Within r2SCAN, Al₂VO₅(110) surface (Cmcm) is found to have a surface formation energy of 1.16 J m⁻².
Within r2SCANh, Ra₂Ta₂O₇ (Cmcm) is found to have a ΔE_f of -3.20 eV/atom.